First-principles data

| compound | system | functional | remark | result |
|---|---|---|---|---|
| gaseous NHF⁻ | triplet, in loosely held pieces, anion of: fluorohydridonitrogen | ωB97X-D3(BJ) | - | harmonic wavenumber (mode 1 of 4 in ascending order) 334 cm-1; harmonic wavenumber (mode 2 of 4 in ascending order) 774 cm-1; harmonic wavenumber (mode 3 of 4 in ascending order) 775 cm-1; harmonic wavenumber (mode 4 of 4 in ascending order) 2372 cm-1 |
| a-SiO₂ surface at a coverage of 4.1 OH/nm² | band of the antisymmetric Mo-Cl stretch of Cl bonded to Mo (mixed with the skeletal bend at Mo bonded to four Cl and two O; skeletal bend at Si bonded to four O; 2 modes per cell) at the reacting site before the step O-H* + O-MoCl4* → (O)2MoCl3* + HCl (earlier: MoCl5 binds at O-H and loses Cl as HCl), supercell cross-section 1.5 nm² | DFT-PBEsol | such values missed their lab check in r2SCAN+rVV10; one small patch, and a learned potential made the glass; less sure, as it couples to atoms that were held | harmonic wavenumber (intensity-weighted mean) 335 cm-1 |